Computed values

formula & case & theory & remark & intrinsic coercive field from the maximum slope of the switching path, forward [MV/cm] & ideal coercive field from the steepest point of the switching energy profile, backward [MV/cm] \\
\hline
polar orthorhombic (Pca21) ZrO2 with Al on 12.5% of the cation sites, Ti on 6.25% of the cation sites and compensating vacancies on 3.12% of the O sites & stress-free, one quasi-random Zr26Al4Ti2O62 cell, uniform polarization reversal with the polar and spacer layers swapping roles & r2SCAN & the same calculation in r2SCAN+rVV10 missed its lab check; real films switch at far lower fields & 8.3 & 7.0 \\
barium-doped HfO2 in the polar Pca2_1 phase, Ba on 9.38% of cation sites with compensating V_O on 4.69% of O sites & zero stress, single Hf29Ba3O61 SQS, homogeneous polarization switching via the tetragonal phase & r2SCAN+rVV10 & this method missed its lab check; a more distorted form of the stress-free polar phase is lower; the tetragonal structure is no minimum here, so the path may pass by others; real films switch at far lower fields & 34.9 & 18.2 \\
polar orthorhombic (Pca21) Hf0.5Zr0.5O2 with Ti on 6.25% of the cation sites & (001) film, -3% biaxial strain, Hf15Zr15Ti2O64 SQS cell, homogeneous polarization switching via Pbcm with O crossing the cation planes & r2SCAN+rVV10 & this method missed its lab check; real films switch at far lower fields & 15.4 & 15.4 \\
polar orthorhombic (Pca21) Hf0.5Zr0.5O2 with Ge on 6.25% of the cation sites & biaxially strained (+2%) (111) film, single Hf15Zr15Ge2O64 SQS, coherent polarization reversal through the tetragonal structure & r2SCAN+rVV10 & this method missed its lab check; the tetragonal structure is distorted; real films switch at far lower fields & 10.8 & 6.0 \\
samarium-doped ZrO2 in the polar Pca2_1 phase, Sm on 6.25% of cation sites with compensating V_O on 1.56% of O sites & unstressed, a single quasi-random Zr30Sm2O63 supercell, uniform P reversal in which polar and spacer layers trade places & r2SCAN & the same calculation in r2SCAN+rVV10 missed its lab check; real films switch at far lower fields & 7.8 & 4.3 \\
polar orthorhombic (Pca21) ZrO2 & (111) film at -3% biaxial strain, uniform polarization reversal with the polar and spacer layers swapping roles & LDA & the same calculation in r2SCAN+rVV10 missed its lab check; real films switch at far lower fields & 11.2 & 11.1 \\
polar orthorhombic (Pca21) Hf0.5Zr0.5O2 with W on 12.5% of the cation sites and compensating vacancies on 6.25% of the cation sites & stress-free, one quasi-random Zr14Hf12W4O64 cell, uniform polarization reversal with oxygen crossing the cation planes, through Pbcm & PBEsol & the same calculation in r2SCAN+rVV10 missed its lab check; the polar phase is strongly distorted; real films switch at far lower fields & 26.6 & 23.8 \\
polar o-phase of HfO2 (Pca2_1) with Si substituting 6.25% of the cations and 1.56% of the O sites left vacant without charge compensation & zero stress, single Hf30Si2O63 SQS, homogeneous polarization switching via the tetragonal phase & LDA & the same calculation in r2SCAN+rVV10 missed its lab check; the tetragonal structure is distorted; real films switch at far lower fields & 14.0 & 13.3 \\
yttrium-doped Hf0.5Zr0.5O2 in the polar Pca2_1 phase, Y on 6.25% of cation sites with compensating V_O on 1.56% of O sites & biaxially strained (+3%) (111) film, single Hf15Zr15Y2O63 SQS, coherent polarization reversal through the tetragonal structure & PBEsol & the same calculation in r2SCAN+rVV10 missed its lab check; the tetragonal structure is distorted; real films switch at far lower fields & 19.2 & 7.1 \\
wurtzite Al0.75Sc0.25N doped with 8.33% B on the cation sites & ε = +3% (biaxial), (0001) film, Al32Sc12B4N48 SQS supercell, collective wurtzite-to-wurtzite inversion via the layered-hexagonal geometry & LDA & the same calculation in r2SCAN+rVV10 missed its lab check; real films switch at far lower fields & 12.5 & 13.5 \\
wurtzite AlN doped with 8.33% In on the cation sites & ε = -2% (biaxial), (0001) film, Al44In4N48 SQS supercell, collective wurtzite-to-wurtzite inversion via the layered-hexagonal geometry & LDA & the same calculation in r2SCAN+rVV10 missed its lab check; real films switch at far lower fields & 48.4 & 48.3 \\
wurtzite AlN doped with 16.7% Sc on the cation sites & ε = -3% (biaxial), (0001) film, Al40Sc8N48 SQS supercell, collective wurtzite-to-wurtzite inversion via the layered-hexagonal geometry & LDA & the same calculation in r2SCAN+rVV10 missed its lab check; real films switch at far lower fields & 43.1 & 43.3 \\
polar orthorhombic (Pca21) HfO2 with Y on 6.25% of the cation sites, compensating vacancies on 1.56% of the O sites and uncompensated vacancies on 1.56% of the O sites & stress-free, one quasi-random Hf30Y2O62 cell, uniform polarization reversal with oxygen crossing the cation planes, through Pbcm & PBEsol & the same calculation in r2SCAN+rVV10 missed its lab check; real films switch at far lower fields & 19.3 & 17.5 \\
wurtzite Al0.75Sc0.25N with In on 2.08% of the cation sites & stress-free, one quasi-random Al35Sc12InN48 cell, uniform polarization reversal through the layered hexagonal structure & r2SCAN+rVV10 & this method missed its lab check; real films switch at far lower fields & 18.3 & 17.2 \\
layer-ordered aluminum-substituted HfO2 in the polar oIII phase (Pca2_1, 12.5 cat.% dopant filling consecutive cation planes in turn normal to a, compensated by V_O on 3.12% of the O sublattice) & stress-free Hf28Al4O62 supercell, uniform ferroelectric switching through the tetragonal phase & LDA & the same calculation in r2SCAN+rVV10 missed its lab check; the tetragonal structure is distorted; real films switch at far lower fields & 22.0 & 27.5 \\
gadolinium-doped Hf0.5Zr0.5O2 in the polar Pca2_1 phase, Gd on 6.25% of cation sites with compensating V_O on 1.56% of O sites & biaxially strained (-3%) (111) film, single Hf15Zr15Gd2O63 SQS, coherent polarization reversal through the tetragonal structure & PBEsol & the same calculation in r2SCAN+rVV10 missed its lab check; real films switch at far lower fields & 8.5 & 4.5 \\